DFT results

## Ca2Cs3O6Pu [C2/m, No. 12]
r2SCAN meta-GGA results
effective hole mass along a direction tilted 11° from the normal to the a–b plane: 5.3 m_e
hole effective mass at 11 degrees from the crystallographic a direction: 7.7 m_e
hole effective mass along [010]: 23 m_e

## CrAmTeO6 [P-31c]
r²SCAN+U shifted to the HSE06 gap results
zero-frequency electronic refractive index: 1.94
high-frequency dielectric constant ε∞: 3.78
refractive index n (λ = 589 nm): 1.98
birefringence Δn at long wavelengths: 0.041
birefringence value (Δn) at λ = 589 nm: 0.043
Abbe number: 34

## MgNi2Ga [P4/mmm]
r2SCAN meta-GGA results
interband contribution to ε2 at 0.5 eV: 20
interband contribution to ε2 at 0.75 eV: 7.6
interband contribution to ε2 at 1 eV: 8.8
interband contribution to ε2 at 1.25 eV: 10
interband contribution to ε2 at 1.5 eV: 11
interband contribution to ε2 at 2 eV: 10

## tetradymite (Bi14S8Te13)
r²SCAN+rVV10 results
volume per atom: 32 Å³/atom

## Be13Th [Fm-3c, No. 226]
r2SCAN meta-GGA results
interband contribution to ε2 at 0.5 eV: 57
interband contribution to ε2 at 0.75 eV: 33
interband contribution to ε2 at 1 eV: 16
interband contribution to ε2 at 1.25 eV: 14
interband contribution to ε2 at 1.5 eV: 20
interband contribution to ε2 at 2 eV: 17

## AsCaNi2P [I4mm, No. 107]
HSE06 hybrid DFT results
calculated bandgap: 0.0 eV

## In3PdSn2Sr3 [P-62m, No. 189]
r2SCAN meta-GGA results
product of resistivity and electron mean free path along the least favourable axis: 27.9 ×10⁻¹⁶ Ω m²

## Cl5MnRbZn [C2/c, No. 15]
r²SCAN+U+rVV10 shifted to the HSE06 gap results
zero-frequency electronic refractive index: 1.72
high-frequency dielectric constant ε∞: 2.95
refractive index n (λ = 589 nm): 1.74
birefringence Δn at long wavelengths: 0.028
birefringence value (Δn) at λ = 589 nm: 0.031
Abbe number: 40

## Cu3S4Zr [Amm2, No. 38]
r2SCAN meta-GGA results
mass density: 4.72 g/cc

## GaNi16Sr2 [R3m, No. 160]
r2SCAN meta-GGA results
DOS(EF): 1.01 per eV per atom

## RbAuPuS3 [Cmcm]
r²SCAN+rVV10 results
closest Au–S contact distance: 2.39 Å
closest Pu–S contact distance: 2.71 Å
closest Rb–S contact distance: 3.32 Å

## CuRb3Se2 [R-3c, No. 167]
r²SCAN+rVV10 results
energy separation between the two highest valence bands: 0.00 eV

## LiScO2 (lithium scandium oxide) [I41/amd, No. 141]
r2SCAN meta-GGA results
principal EFG component Vzz at the Li site: 0.22 ×10²¹ V/m²
lithium electric field gradient (EFG) asymmetry parameter: 0.00
Li quadrupolar coupling magnitude: 0.209 MHz
highest NQR transition frequency for Li: 0.104 MHz
principal EFG component Vzz at the Sc site: 0.46 ×10²¹ V/m²
scandium electric field gradient (EFG) asymmetry parameter: 0.00

## Br9Cs3Hg2Sn [P-3m1, No. 164], 119Sn Mössbauer spectrum
r²SCAN+rVV10 results
Sn isomer shift relative to CaSnO3 or SnO2: 3.59 mm/s
quadrupole splitting ΔEQ of Sn: -0.04 mm/s

## CsTl2FeCl5 [I4/mcm]
r²SCAN+U+rVV10 results
energy above the convex hull: 24 meV per atom
mass density: 4.89 g/cc
E_form (SOC): -1.412 eV atom⁻¹

## CaPtSn2 [Cmcm]
r2SCAN meta-GGA results
single-crystal elastic constant C44: 17.0 GPa
single-crystal elastic constant C55: 56.2 GPa
single-crystal elastic constant C66: 28.0 GPa

## FeMnS3 [P21/m, No. 11]
r2SCAN meta-GGA results
energy above the convex hull: 122 meV per atom
cohesive energy Ec: 4.00 eV atom⁻¹
mass density: 4.01 g/cc

## Ge2La5Te2 [Cmce, No. 64]
r²SCAN+rVV10 results
product of resistivity and electron mean free path along the least favourable axis: 42.3 ×10⁻¹⁶ Ω m²

## AgMg3Zn [Cmcm, No. 63]
r2SCAN meta-GGA results
mean net atomic charge of Mg from Bader analysis: 1.24 e
mean net atomic charge of Ag from Bader analysis: -2.12 e
mean net atomic charge of Zn from Bader analysis: -1.61 e

## BFSe [P21/m, No. 11]
r2SCAN meta-GGA results
band gap Eg neglecting spin-orbit coupling (r2SCAN): 2.38 eV

## C24H32FeN8O4 [P-1, No. 2]
HSE06 hybrid DFT results
calculated smallest direct band-gap energy Eg,dir: 3.22 eV

## AlCrIrO6 [P42nm, No. 102]
r²SCAN+U results
shear modulus μ: 122 GPa
Young's modulus E: 314 GPa
Poisson coefficient: 0.28
mass density: 6.96 g/cc
hydrostatic bulk modulus: 241 GPa
universal anisotropy factor AU: 1.5

## Cu3(PO4)2 (copper(II) orthophosphate) [P21/c, No. 14]
r2SCAN meta-GGA results
net spin moment: 0.1 μB/atom

## Th3AuC [Cmcm]
r2SCAN meta-GGA results
Th 6d projected DOS at the Fermi level (states/eV per Th atom): 0.73
Th 5f projected DOS at the Fermi level (states/eV per Th atom): 0.24
Au 5d projected DOS at the Fermi level (states/eV per Au atom): 0.073
C 2p projected DOS at the Fermi level (states/eV per C atom): 0.19